Calculated properties

Calculations on Ag5O9Sc (P1) (two solute atoms far from each other) with optB88-vdW (remark: doubtful: it includes the strain energy of another functional's geometry) yield a binding energy Eb of the defect pair (negative for attraction) of -0.126 eV. With PBEsol, we obtain for ordered HfAl2.5Ga0.5 (C222) a reflectance (589 nm) of 54.63 %, a real refractive index (589 nm) of 5.240, a k at 589 nm of 2.695, a real refractive index (193 nm) of 0.919 and a k at 193 nm of 2.828. Calculations on Mo4Cr (I4/m) with OFR2 (remark: doubtful: it includes the strain energy of another functional's geometry) yield an enthalpy of formation of 0.07 eV per atom. Calculations on a neutral magnesium antisite on the indium site in In2Mg5Sr (Immm) (supercell size: 24 atoms, reference: pure elements) with PBEsol (remark: doubtful: it relaxed to a cell whose proportions differ from the given one's by over 8%) yield an E_form of 0.83 eV. With PBEsol+U, we obtain for Bi substituting for Ti in AgCrTiS4 (I212121) (1 in 4) (remark: doubtful: the moment doesn't fit the electron count, so bands are partly filled on this k-mesh) a net spin magnetisation per cell of 11.15 μB and a largest local magnetic moment (spin contribution) of 3.206 μB. With HSEsol, we obtain for the (11-20) surface of SrCaSi4 (P-3m1) (3.9 Å film) a theoretical minimum direct energy gap of 0.526 eV. Calculations on substitutional platinum on the palladium site in NbPdSi (Pnma) (sublattice concentration 1/8) with rev-vdW-DF2 yield a DOS near EF (about ±0.4 eV) of 0.565 states/eV per atom. With DSH, we obtain for a neutral In vacancy (next to 1 As and 3 P) in In3Ga3P2As4 (P3m1) (48-atom cell) (remark: doubtful: the moment doesn't fit the electron count, so bands are partly filled on this k-mesh) a theoretical widest band gap in the vicinity of the Fermi level of 0.204 eV, a theoretical highest occupied to lowest unoccupied eigenvalue gap of 0.000 eV, a net spin magnetisation per cell of 2 μB and a largest local magnetic moment (spin contribution) of 0.356 μB. With LDA, we obtain for a neutral neptunium monovacancy in Co2Np (Fd-3m) (24-atom host supercell, Np-rich regime) (remark: doubtful: it includes the strain energy of another functional's geometry) an E_form of 2.09 eV. Calculations on Ba4PbTe5 (I4/mmm) with HSE06 yield a cell volume per atom of 41.9 Å3/atom. Calculations on substitutional niobium on the vanadium site (site 1 of 3) in MoV5 (P-3m1) (sublattice concentration 1/30) with r2SCAN+SOC yield a DOS near EF (about ±0.4 eV) of 1.340 states/eV per atom. Calculations on ordered Al2Se2.5S0.5 (Cm) with PBEsol (remark: doubtful: it relaxed to a cell whose proportions differ from the given one's by over 8%) yield a theoretical band-gap energy of 1.71 eV. Calculations on a (100) slab of MnSiSr (~10 Å thick, indexed on the ordered crystal's axes, outermost Sr replaced by Ba) with HSE06 yield a theoretical band-gap energy of 0.00 eV. Calculations on a neutral aluminum antisite on the nickel site in AlGa2Ni (P2_1/m) (24 atoms/cell) with r2SCAN yield a DOS near EF (about ±0.4 eV) of 0.297 states/eV per atom. With r2SCAN, we obtain for AsO12Sb3Zn6 (Pc) a B0 of 29 GPa. With PBEsol, we obtain for BaLu2O5Sr2Te (I4mm) a hole conductivity effective mass (directional harmonic mean) of 0.786 mₑ and a Sr3Lu2O5Te–Ba3Lu2O5Te mixing energy (P4/mmm endmembers as reference) of -7.417 meV atom⁻¹. With HSE06, we obtain for the (010) surface of RhTa5 (Cmmm) (13.6 Å thick) (remark: doubtful: it includes the strain energy of another functional's geometry) a surface formation energy of 3.07 J/m². Calculations on AuIr2Mg3Y3 (P-62m) with PBEsol yield a softest optical mode frequency at q = 0 (negative if unstable) of 78.26 cm-1. Calculations on the (100) surface of V5Ga3 (I-4m2) (3.6 Å film) with PBEsol yield a surface formation energy of 2.32 J/m². Calculations on substitutional iron on the nickel site in L12 Ni3Sn (sublattice concentration 1/24) with PBEsol yield a unit cell dimension a of 3.683 Å, an average bond length at the dopant site (12 nearest neighbors) of 2.608 Å and a volume change per atom of 0.395 %. With PBEsol, we obtain for substitutional palladium on the copper site (site 2 of 2) in ordered CuGa0.5Al0.5SSe (C2) (sublattice concentration 1/10) a net spin magnetisation per cell of 0.944 μB and a largest local magnetic moment (spin contribution) of 0.327 μB. With LDA, we obtain for the (110) surface of NbNi2Sn (Fm-3m) (6.5 Å film) a DOS near EF (about ±0.2 eV) of 0.974 states/eV per atom. Calculations on a sheet of TaMo4Se10 (P1) (1 layer) with r2SCAN (remark: doubtful: it includes the strain energy of another functional's geometry) yield an enthalpy of formation of -0.76 eV per atom. With r2SCAN, we obtain for a neutral titanium antisite on the zirconium site in ordered Zr0.2Ti0.8Fe (P4/mmm) (supercell size: 40 atoms, reference: pure elements) an E_form of -0.63 eV.